{"compound": "In₄AsP₃", "space_group": "P4̄3m", "system": "argon interstitial, atomically ordered alloy", "method": "DD-RSH-CAM", "closest argon–indium distance, charge state +2 [angstrom]": 2.78, "closest argon–indium distance, charge state 0 [angstrom]": 2.79}